DFT results

Task: estimate the r2SCAN meta-GGA result for SrCd(TeO3)2 in P1.
Answer: electronic permittivity by r2SCAN 4.02

Q: What does r2SCAN meta-GGA give for YIr5 in P6/mmm?
A: The density is 16.91 g/cm³, the energy above competing phases is 135 meV/atom, the cohesive energy is 6.92 eV/atom and the states at Fermi level is 1.20 per eV per atom.

Task: estimate the r2SCAN+rVV10 result for CH5B5 in P-1, #2.
Answer: volume 8.3 Å³ per atom

Task: estimate the a learned potential, Reuss's bound at 300 K, on a structure that the potential relaxed and DFT didn't result for Y2ScIr in Pnma, #62.
Answer: Reuss bulk modulus at 300 K by a learned potential 71.3 GPa